## Ge–Ge bond rupture on H₂O attack in aqueous medium (germanium represented by the cluster Ge(GeH3)(OH)2–GeH3), 1 further explicit water, in pure water, an alternative to the lowest path found, direct path with no adduct
ωB97M-V/SMD//B3LYP-D4 results
remark: this method missed its lab check; ωB97M-V's barriers for Ge and SiGe are far above those from measured etch rates
Gibbs energy barrier at 25 °C (largest rise from the reactants or any minimum reached first): 158.6 kJ/mol

## amorphous 3:2:1 indium-gallium-zinc oxide, O atom (of a hydroxyl; neighbours In at 2.12 Å (which has 6 O), In at 2.26 Å (6 O); H at 0.976 Å; 0.98 Å from the defect) at interstitial H (charge +1; as a hydroxyl; nearest metals Ga at 2.5 Å, In at 2.6 Å, In at 2.7 Å, In at 2.8 Å and In at 2.8 Å)
r²SCAN results
remark: not checked against measurements; a learned potential made the glass; without the cell's charged background, about 0.2 eV higher per unit of positive charge; with the core hole its sign may differ
initial-state O 1s binding-energy shift (relative to its element's mean in the defect-free film): 0.50 eV
initial-state O 1s binding-energy shift (relative to the same atom without the defect): 0.65 eV

## bare InP(110) surface, band of the Hf-P stretch of P bonded to Hf and three In (mixed with the symmetric Hf-Cl stretch of Cl bonded to Hf and In; motion of the slab's own bonds; one mode per cell) at the reacting site after the step HfCl4 → HfCl3* + Cl*, 1.5 nm² cell
rev-vdW-DF2 results
remark: not checked against measurements; the product may have lower forms
infrared intensity (per cell, field normal to the surface): 8.7 km/mol

## W(110) (clean surface), C atom (bonded to 2 H, C and Zn) of intact adsorbed ZnEt2, coverage 0.88 per nm²
r2SCAN ΔSCF on r2SCAN+rVV10 geometries results
remark: not checked against measurements; at best metastable, as a reacted form is lower
core-level C 1s binding-energy shift (relative to C bonded to 2 H, C and Zn in gaseous ZnEt2, after adding the adsorbate-free surface's work function): -1.55 eV
initial-state part of the C 1s shift (relative to C bonded to 2 H, C and Zn in gaseous ZnEt2, after adding the adsorbate-free surface's work function): 0.88 eV
final-state (screening) part of the C 1s shift (relative to C bonded to 2 H, C and Zn in gaseous ZnEt2, after adding the adsorbate-free surface's work function): -2.43 eV